BaAl2TiO6 [P4/mmm, tetragonal], on the lattice of BaAl2HfO6 by r²SCAN (remark: doubtful) => hole mass (harmonic mean over directions) 1.896 m_e
Zr3PtNiAgAl3 [P-6, hexagonal] by mBEEF => volume 17.2 Å³/atom